When the (0 1 1) surface plane of CaRuZn in Imma (outermost layer half a layer of Zn, subsurface Ca) is calculated with r²SCAN, the change in distance of the outermost Zn atoms from the slab midplane on relaxation is -0.15 angstrom.
We ran r²SCAN on the (10-10) surface plane of Ni31Si12 in P321 (outermost layer Ni, subsurface Ni2Si) and found that its change in distance of the outermost Ni atoms from the slab midplane on relaxation is -0.34 angstrom.
We ran r²SCAN on the (1 1 0) surface plane of BaAu2O4 in I4_1/a (outermost layer half a layer of Au, subsurface O) and found that its change in distance of the outermost Au atoms from the slab midplane on relaxation is -0.11 angstrom.
We ran r²SCAN on the (010) surface of LiSiB6 in Cmce (ending in Li over Si) and found that its change in distance of the outermost Li atoms from the slab midplane on relaxation is 0.03 angstrom.
We ran r²SCAN on the (0 1 1) surface plane of AgBiZrS4 in Imma (outermost layer half a layer of Bi, subsurface Ag) and found that its change in distance of the outermost Bi atoms from the slab midplane on relaxation is -0.27 angstrom.
When the (0 0 1) surface plane of La5Ge6 in Cmmm (outermost layer half a layer of La2Ge4, subsurface La3Ge2) is calculated with r²SCAN, the change in distance of the outermost La atoms from the slab midplane on relaxation is -0.19 angstrom and the change in distance of the outermost Ge atoms from the slab midplane on relaxation is -0.32 angstrom.
We ran r²SCAN on the (0 0 1) surface plane of Rh6Zn5Si in Immm (outermost layer Zn, subsurface Rh2Zn) and found that its change in distance of the outermost Zn atoms from the slab midplane on relaxation is 0.08 angstrom.
We ran r2SCAN+rVV10 on the (100) surface of CuSb2F12 in P-1 (ending in F over F) and found that its change in distance of the outermost F atoms from the slab midplane on relaxation is 0.05 angstrom.